Computed values

Calculations on a Ge-for-Al substitution (GeAl) in CuAu-ordered Ga0.5Al0.5As (alloy with an ordered atomic arrangement) with DFT (r2SCAN) yield a germanium Bader net charge at a total defect charge of +1 of 0.55 e. Calculations on a Ge-for-Ti substitution (GeTi) in rhombohedral barium metatitanate with DFT (r2SCAN) (remark: this charge state isn't settled) yield a germanium Bader net charge at a total defect charge of -2 of 1.42 e. Calculations on a neutral Ge atom on Ga's site in clean Ga-adatom GaN(0001)-(2×2) surface (1.05 nm² surface cell) with r²SCAN+rVV10 (remark: the polar slab has an unscreened field) yield a Bader charge of the Ge atom (in an adatom's place) of -0.25 e, a Bader charge of the Ge atom (in the top atomic layer (a site that bears an adatom)) of 1.13 e, a Bader charge of the Ge atom (in the top atomic layer (a threefold site)) of 1.43 e, a Bader charge of the Ge atom (in the third atomic layer) of 2.07 e and a Bader charge of the Ge atom (in the fifth atomic layer) of 2.06 e. Calculations on a neutral Ge atom on Al's site in clean AlN(10-10) surface (1.23 nm² surface cell) with r²SCAN+rVV10 yield a Bader charge of the Ge atom (in the top atomic layer) of 1.46 e, a Bader charge of the Ge atom (in the second atomic layer) of 2.10 e, a Bader charge of the Ge atom (in the third atomic layer) of 2.06 e, a Bader charge of the Ge atom (in the fourth atomic layer) of 2.07 e and a Bader charge of the Ge atom (in the sixth atomic layer) of 2.08 e. Calculations on a Ge-for-Li substitution (GeLi) in ferroelectric lithium metatantalate with DFT (r2SCAN) yield a germanium Bader net charge at a total defect charge of +3 of 2.53 e and a germanium Bader net charge at a total defect charge of +1 of 1.40 e. Calculations on a Ge-for-P substitution (GeP) in zinc-blende aluminum monophosphide with DFT (r2SCAN) yield a germanium Bader net charge at a total defect charge of 0 of -2.02 e and a germanium Bader net charge at a total defect charge of -1 of -2.44 e. Calculations on Ge on As's site in cubic BAs in F-43m with DFT (r2SCAN) yield a germanium Bader net charge at a total defect charge of -1 of 0.49 e. Calculations on a Ge-for-Ta substitution (GeTa) in B-ditantalum pentoxide with DFT (r2SCAN) yield a germanium Bader net charge at a total defect charge of +1 of 2.58 e, a germanium Bader net charge at a total defect charge of 0 of 2.61 e, a germanium Bader net charge at a total defect charge of -1 of 2.58 e and a germanium Bader net charge at a total defect charge of -3 of 1.58 e. Calculations on Ge on Al's site in InAl7N8 in Cm (an ordered alloy, on the 4b site with 4 N neighbours at a mean 1.89 Å) with DFT (r2SCAN) yield a germanium Bader net charge at a total defect charge of +1 of 2.05 e. With DFT (r2SCAN), we obtain for a Ge-for-Ti substitution (GeTi) in rutile (titanium(IV) oxide) a germanium Bader net charge at a total defect charge of 0 of 2.59 e. Calculations on Ge on Zr's site in ZrO2 in P42/nmc with DFT (r2SCAN) yield a germanium Bader net charge at a total defect charge of 0 of 2.47 e and a germanium Bader net charge at a total defect charge of -2 of 1.43 e. Calculations on a Ge-for-As substitution (GeAs) in diarsenic triselenide in C2/m (at the 4i position with 6 Se nearest neighbours at 2.68 Å on average) with r²SCAN+rVV10 yield a germanium Bader net charge at a total defect charge of +1 of 1.00 e, a germanium Bader net charge at a total defect charge of 0 of 0.87 e and a germanium Bader net charge at a total defect charge of -1 of 0.76 e.